First-principles data

With PBEsol on r2SCAN+rVV10 geometries, we obtain for an isolated slab with 6 metal-atom layers built from bulk ferroelectric Pca21 HfO2 in the (100) orientation (polar axis c, 1×2 cell, bare, doped with 1 Si for Hf per 51 Å² cell, dopants in the outermost cation layer) (remark: the same calculation in r2SCAN+rVV10 missed its lab check; the doped film is only metastable; includes the doped film's leaving its phase with the dopants in the middle) an E_seg(Si) relative to a mid-film site (negative means segregation is preferred) of -0.135 eV per Si.
Calculations on an unsupported (001) nanosheet comprising 6 cationic layers of m-Hf0.5Zr0.5O2 (P21/c) (Hf and Zr in alternate planes, 2×1 cell, bare, doped with 1 Si for Hf per 53 Å² cell, dopants in the second cation layer at the face with the lower vacuum level before doping) with r2SCAN+rVV10 (remark: this method missed its lab check) yield an E_seg(Si) relative to a mid-film site (negative means segregation is preferred) of 0.085 eV per Si.
With r2SCAN on r2SCAN+rVV10 geometries, we obtain for an unsupported 6-cation-layer ZrO2 (001) slab cleaved from the antipolar Pbca phase (indexed on a 10.1 × 5.3 × 5.1 Å cell, bare, doped with 1 Si for Zr per 53 Å² cell, dopants in the second cation layer) (remark: the same calculation in r2SCAN+rVV10 missed its lab check) an E_seg(Si) relative to a mid-film site (negative means segregation is preferred) of -1.328 eV per Si.